Simulation summary

The band of the O-H stretch of hydrogen-bonded OH bonded to Hf (one mode per cell) at the reacting site after the step O-Hf(C5H5)2Cl* + H2O → O-Hf(C5H5)2(OH)* + HCl (earlier: HfCp2Cl2 binds at O-H and loses Cl as HCl) on alpha-cristobalite SiO2 (101) surface carrying 4.9 × 10¹⁴ single silanols/cm² (1.6 nm² per periodic cell) was studied in PBEsol (remark: not checked against measurements; another conformer than in r2SCAN+rVV10; the product may have lower forms), where its absolute IR intensity A per cell (E-field perpendicular to the surface) equals 40 km/mol.
Within PBEsol, the band of the N-H stretch of NH bonded to Hf and Si (one mode per cell) at the reacting site after the step N-H* + Hf(NEtMe)4 → N-Hf(NEtMe)3* + HNEtMe on fully passivated Si(100)-2×1 with one NH2 on each dimer atom along one side of the row and one H on each along the other (1.2 nm² per periodic cell) (remark: not checked against measurements; the product may have lower forms) is found to have an absolute IR intensity A per cell (E-field perpendicular to the surface) of 0.1 km/mol.
The band of the bend of NH bonded to three Al (the lower in wavenumber of 2 such; 2 modes per cell) at the reacting site before the step N-H* + SiMe3(NMe2) → N-SiMe3* + HNMe2 on AlN(10-10), with one NH2 on each top Al and one H on each top N (0.9 nm² cell) was studied in r2SCAN+rVV10 (remark: not checked against measurements), where its absolute IR intensity A per cell (E-field perpendicular to the surface) equals 0.2 km/mol.
Within PBEsol, the band of the bend of CH bonded to two C and Ru (the 2nd highest in wavenumber of 6 such; one mode per cell) at the reacting site after the step RuCp2 → Ru(C5H5)* + C5H5* on adsorbate-free Ta(110) (1.2 nm² per periodic cell) (remark: not checked against measurements; the product may have lower forms) is found to have an absolute IR intensity A per cell (E-field perpendicular to the surface) of 0.0 km/mol.
The band of the Hf-N stretch of N bonded to two C, Hf and Ir (mixed with the skeletal bend at N bonded to two C, Hf and Ir; one mode per cell) at the reacting site after the step Hf(NMe2)4 → Hf(NMe2)3* + NMe2* on adsorbate-free Ir(111) (1.0 nm² per periodic cell) was studied in rev-vdW-DF2 (remark: not checked against measurements; the product may have lower forms), where its absolute IR intensity A per cell (E-field perpendicular to the surface) equals 0.9 km/mol.
The band of the umbrella of CH3 bonded to O (mixed with the C-C stretch of CH bonded to two C; one mode per cell) at the reacting site after the step O-H* + Hf(MeCp)2Me(OMe) → O-Hf(MeCp)2(OMe)* + CH4 on hydroxylated α-Al2O3(0001), with 15.3 bridging OH per nm² (1.4 nm² cell) was studied in PBEsol (remark: not checked against measurements; the product may have lower forms), where its absolute IR intensity A per cell (E-field perpendicular to the surface) equals 0.7 km/mol.
The band of the bend of CH bonded to two C and two Mo (mixed with the skeletal bend at CH bonded to two C and two Mo; bend of CH bonded to two C and Mo; the 5th highest in wavenumber of 5 such; one mode per cell) at the reacting site after the step C5H5* → C5H4* + H* (earlier: Cp is adsorbed alone) on adsorbate-free Mo(110) (1.1 nm² per periodic cell) was studied in PBEsol (remark: not checked against measurements; the product may have lower forms), where its absolute IR intensity A per cell (E-field perpendicular to the surface) equals 2.4 km/mol.
The band of the rock of CH3 bonded to Si (the 3rd highest in wavenumber of 3 such; one mode per cell) at the reacting site after the step O-H* + SiMe3(NMe2) → O-SiMe3* + HNMe2 on ZnO(0001) (wurtzite, hydroxylated, bridging OH 5.6/nm²) (1.1 nm² per periodic cell) was studied in r2SCAN+rVV10 (remark: not checked against measurements; the slab has an unscreened polarization field; the product may have lower forms), where its absolute IR intensity A per cell (E-field perpendicular to the surface) equals 0.0 km/mol.
The band of the symmetric Ru-O stretch of O bonded to three Ru (one mode per cell) at the reacting site after the step OMe* → O* + CH3* (earlier: OMe is adsorbed alone) on adsorbate-free Ru(0001) (1.0 nm² per periodic cell) was studied in PBEsol (remark: not checked against measurements; the product may have lower forms), where its absolute IR intensity A per cell (E-field perpendicular to the surface) equals 2.9 km/mol.
The band of the rock of CH3 bonded to N (the 2nd highest in wavenumber of 3 such; 3 modes per cell) at the reacting site after the step O-H* + Hf(NMe2)4 → O-Hf(NMe2)3* + HNMe2 on β-Si3N4(0001) with surface densities of 6.0 nm⁻² for OH and 6.0 nm⁻² for NH (1.5 nm² per periodic cell) was studied in PBEsol (remark: not checked against measurements; the product may have lower forms), where its absolute IR intensity A per cell (E-field perpendicular to the surface) equals 2.8 km/mol.
The band of the O-H stretch of hydrogen-bonded OH bonded to Al and In (one mode per cell) at the reacting site before the step O-AlCl2* + H2O → O-AlCl(OH)* + HCl (earlier: AlCl3 monomer binds at O-H and loses Cl as HCl) on InGaZnO4 (amorphous, surface OH: 6.9 nm⁻²) (1.2 nm² per periodic cell) was studied in PBEsol (remark: not checked against measurements; one small patch, and a learned potential made the glass), where its absolute IR intensity A per cell (E-field perpendicular to the surface) equals 260 km/mol.
Within PBEsol, the band of the symmetric C-H stretch of CH3 bonded to Si (3 modes per cell) at the reacting site after the step SiMe3(NMe2) → SiMe3* + NMe2* on bare GaAs(110) (1.4 nm² cell) (remark: not checked against measurements; the product may have lower forms) is found to have an absolute IR intensity A per cell (E-field perpendicular to the surface) of 2.6 km/mol.